amorphous HfO₂ with 6.7 OH groups/nm², surface Hf atom (bonded to 6 O, and to N of the adsorbate; 3.2 Å below the adsorbate-free surface's top heavy atom) beside intact adsorbed NMe3, coverage 0.84 per nm²
functional: r2SCAN ΔSCF on r2SCAN+rVV10 geometries
remark: its lab check passed, but had no case like this; one small patch, and a learned potential made the glass; less sure for a transition metal in a compound
E_B(Hf 4f7/2) − E_B(substrate Hf 4f7/2): 0.25 eV
initial-state Hf 4f7/2 chemical shift referenced to the substrate signal: 0.20 eV
final-state term of ΔE_B(Hf 4f7/2) relative to the substrate peak: 0.05 eV